First-principles data

| Crystal | Symmetry | Method | Average distance from the Se site to its 3 nearest neighbors [Å] |
|---|---|---|---|
| monoclinic TaMoSe4 | Pm | rev-vdW-DF2 | 2.572 |
| monoclinic TiPtSe4 | P2/m | PBE+D3(BJ) | 2.548 |
| TaNb3Se8 | P2/m | r2SCAN | 2.581 |
| Nb3TiSe8 | C2/m | PBE | 2.583 |
| monoclinic NbW3Se8 | Pm | r2SCAN+D3(BJ) | 2.579 |
| ZrWSe4 | P2/m | rev-vdW-DF2 | 2.626 |
| monoclinic ordered Zr0.5Ti0.5SnSe4 | P2/m | PBE+D3(BJ) | 2.681 |
| HfPtSe4 | P2/m | PBE+D3(BJ) | 2.609 |
| monoclinic ordered VTa0.5Nb0.5Se4 | C2/m | LDA | 2.486 |
| monoclinic TaNSe | P21/c | r2SCAN | 2.675 |
| monoclinic W2HfSnSe8 | C2/m | PBEsol | 2.622 |